First-principles data

tetragonal Ba2RhIr3Sn4 [#115], neutral Rh antisite on the Sn site (Rh(Sn)) (site 1 of 3), 30-atom cell, chemical potentials of the pure elements by PBEsol → defect formation energy 1.6 eV
MnReIr8 [P4/m] by HSE06 → volume 14 Å^3/atom
rhombohedral CsBrF6 [#166] by PBEsol (remark: doubtful) → me* 2.92 m_e
3R-CuInO2, P-on-In substitution (P(In)), on 1 of 7 sublattice sites by GW (G₀W₀@r²SCAN) → calculated largest eigenvalue gap in the neighborhood of the Fermi level 1.902 eV, calculated gap between the highest occupied and lowest unoccupied levels 1.902 eV
Sc3Ru2In3 [P-62m], Cd substituting for In, 1 in 9 by PBEsol → density of states within about 0.4 eV of the Fermi energy 0.694 states/eV per atom
(001) cubic LaRhSi surface [#198], d_slab = 12.7 Å by PBEsol → density of states within about 0.2 eV of the Fermi energy 0.657 states/eV per atom
tetragonal Y5Pd4Ga [#123] by HSE06 (remark: doubtful: it includes the strain energy of another functional's geometry) → formation energy -1.0 eV/atom
trigonal In5AlP5Sb [#156], neutral P antisite on the In site (P(In)) (site 1 of 5), 48-atom cell, chemical potentials of the pure elements by SevenNet-l3i5 (machine-learned potential) → defect formation energy 1.3 eV
orthorhombic Sn3Si4Ge7 [#44], Pb-on-Si substitution (Pb(Si)) (site 4 of 4), on 1 of 8 sublattice sites by GAM → calculated gap between the highest occupied and lowest unoccupied levels 0.176 eV
Cs2CoSeSF [P3m1] by PBEsol → volume 22 Å^3/atom
YPd2Sb [P63/mmc], (11-20) surface, 11.3 Å film by r²SCAN+SOC → density of states within about 0.2 eV of the Fermi energy 0.548 states/eV per atom
Hg2Zn5Se7 [Imm2], Cu substituting for Hg, 1 in 4 by PBEsol (remark: doubtful: the moment doesn't fit the electron count, so bands are partly filled on this k-mesh) → cell spin magnetic moment 0.513 μ_B, largest local spin magnetic moment μ_spin 0.132 μ_B
tetragonal NbPd4 [#87] by SevenNet-l3i5 (machine-learned potential) → minimum optical phonon frequency ω_min at the Γ point (imaginary modes negative) 121.5 cm-1
monoclinic Sr2CaSnTe4 [#10] by DD-r²SCANH → calculated largest eigenvalue gap in the neighborhood of the Fermi level 2.591 eV, calculated gap between the highest occupied and lowest unoccupied levels 2.591 eV
orthorhombic Cs2Fe4SbP3 [#38] by r2SCAN → density of states within about 0.4 eV of the Fermi energy 0.864 states/eV per atom
trigonal K2SiH6, neutral K monovacancy (V(K)), 54-atom cell, chemical potentials of the pure elements by PBEsol → defect formation energy 2.8 eV